{"formula": "CO adsorbed on bare TaC(100)", "case": "coverage 0.78 per nm², intact", "xc": "rev-vdW-DF2", "shortest bond from adsorbate C to surface Ta [Å]": 2.15}